## dicalcium manganate(010) slab (No. 55), 13.9 Å film
DFT-r2SCAN results
max. atomic spin moment ms: 2.698 μ_B

## RuFeP₂ (No. 26)
MS-B86bl results
heat of formation: -0.54 eV per atom

## Mn₂RuSn(110) slab (No. 216), 8.6 Å film
DFT-PBEsol results
remark: doubtful
near-Fermi-level density of states (DOS, window half-width ≈ 0.2 eV): 0.749 states/eV per atom
near-EF spin polarization: 8.45 %
max. atomic spin moment ms: 3.413 μ_B

## gallium(III) antimonide(001) slab (No. 136), 8.7 Å film
DFT-PBEsol results
electron affinity (EA): 4.18 eV
measured: GaSb (F-43m): electron affinity 4.06 eV (approximate value)

## Mo₆PtGa (No. 200), neutral vacant Ga site, 32-atom cell, from the pure elements
DFT-r2SCAN results
formation energy E_f: 3.76 eV

## TiMo2Ge6 (C222), neutral Ti-on-Ge antisite (next to 5 Ge, 2 Mo and 3 Ti), 36-atom cell, from the pure elements
DFT-HSE06 results
remark: doubtful: it includes the strain energy of another functional's geometry
formation energy E_f: -0.26 eV

## LaY₂Sc₂ (No. 127)
vdW-DF3-opt1 results
remark: doubtful: it includes the strain energy of another functional's geometry
heat of formation: 0.11 eV per atom

## Ti5Ru6Al (Immm)
PET-OMat-S (machine-learned potential) results
heat of formation: -0.76 eV per atom

## LaYSc₆ (No. 187), Zr-for-Sc substitution (site 2 of 2), 8.33% Zr
DFT-r2SCAN results
a-axis lattice constant: 6.859 Å
lattice parameter c: 5.348 Å
doped-site bond distance d_avg, averaged over the 12 nearest neighbours: 3.357 Å
relative change in volume per atom: -0.633 %

## BaNi₂As₂O₈ (No. 148), Al-for-Ni substitution, 1 in 8
r²SCAN+rVV10 results
remark: doubtful: it includes the strain energy of another functional's geometry
ΔE_sub: -2.94 eV

## SrHgPb (No. 186)
PET-OMat-S (machine-learned potential) results
heat of formation: -0.47 eV per atom

## Pb₄SnSe₅ (No. 71)
PET-OMat-S (machine-learned potential) results
shear modulus (VRH average): 22.51 GPa
E_Hill: 57.55 GPa
Poisson's ratio from the Hill-averaged bulk and shear moduli: 0.278
longitudinal acoustic velocity (polycrystalline average): 3.118 km/s
polycrystalline transverse sound velocity: 1.729 km/s
ΘD (elastic): 185.4 K

## CsSnF3 (Pnma)
DFT-HSE06 results
theoretical largest spacing between adjacent energy levels near the Fermi level: 4.728 eV
theoretical electronic gap between occupied and empty levels: 4.728 eV

## Ti₃MoC₃(001) slab (No. 63), 4.3 Å film
r²SCAN+SOC results
remark: doubtful: it includes the strain energy of another functional's geometry
γ_surf: 1.86 J/m^2

## Pd₃Pb₂Se₂ (No. 166), neutral vacant Se site, 28-atom cell, from the pure elements
r²SCAN+rVV10 results
formation energy E_f: 2.35 eV

## MnAl (Pm-3m), (110) surface, 14.4 Å film
optB86b-vdW results
workfunction: 4.64 eV

## MnNiZn₄Cd₂ (No. 123)
DFT-r2SCAN results
remark: doubtful: it includes the strain energy of another functional's geometry
mixing enthalpy with respect to P4/mmm MnNiZn₆ and P4/mmm MnNiCd₆: 70.21 meV atom⁻¹

## YZnSn2 (P4/nmm), (100) surface, 6.5 Å film
r²SCAN+SOC results
workfunction: 4.21 eV

## Pt₄Si(100) slab (No. 129), 3.9 Å film
DFT-PBEsol results
γ_surf: 1.99 J/m^2

## Ti2Ni (Cmcm), (010) surface, 8.6 Å film
DFT-PBEsol results
near-Fermi-level density of states (DOS, window half-width ≈ 0.2 eV): 1.324 states/eV per atom

## Ta₄B₇P (No. 25), middle pair
OFR2 results
near-Fermi-level density of states (DOS, window half-width ≈ 0.4 eV): 0.353 states/eV per atom

## Na₃Ba₃PBi₂ (No. 157), neutral vacant Bi site, 27-atom cell
DFT-r2SCAN results
remark: doubtful: the moment doesn't fit the electron count, so bands are partly filled on this k-mesh
total magnetic moment per cell: 0.750 μ_B
max. atomic spin moment ms: 0.045 μ_B

## Sr₃Mg₂Au₃Sn(010) slab (No. 38), 13.5 Å film
vdW-DF2 results
near-Fermi-level density of states (DOS, window half-width ≈ 0.2 eV): 0.622 states/eV per atom

## ordered Sn₀.₅Ge₀.₂₅Si₀.₂₅O₂(100) slab (No. 44), 9.7 Å film
WC results
remark: doubtful: it includes the strain energy of another functional's geometry
γ_surf: 1.20 J/m^2

## BaMnP₂Se₈ (No. 147)
SevenNet-l3i5 (machine-learned potential) results
heat of formation: -0.47 eV per atom

## InNiO₃ (No. 161)
DFT-PBEsol results
a-axis lattice constant: 5.196 Å
lattice parameter c: 13.32 Å

## KNaZnSe₂ (No. 15)
DFT-HSE06 results
cell volume per atom: 28.3 Å^3/atom

## GaBPSb (No. 156), neutral Ga self-interstitial, 36-atom cell, from the pure elements
DFT-PBEsol results
formation energy E_f: 3.22 eV

## stannic selenide, 2D sheet
rev-vdW-DF2 results
valence band maximum below the vacuum level: 6.22 eV

## IrPtNi₂Al₄ (No. 107)
MACE-MPA-0 (machine-learned potential) results
remark: without LO-TO splitting
highest-frequency Γ mode without LO–TO splitting: 329 cm⁻¹

## Cd2Hg2ZnS5 (Cm)
DFT-HSE06 results
a-axis lattice constant: 13.61 Å
b: 4.096 Å
lattice parameter c: 10.07 Å
density: 5.771 g/cm3
nearest-neighbor distance averaged over all atoms: 2.475 Å
conventional-cell β: 119.2 deg

## TaWS₄ (No. 59), neutral Ta-on-W antisite defect, 24-atom cell, from the pure elements
optB88-vdW results
formation energy E_f: -0.77 eV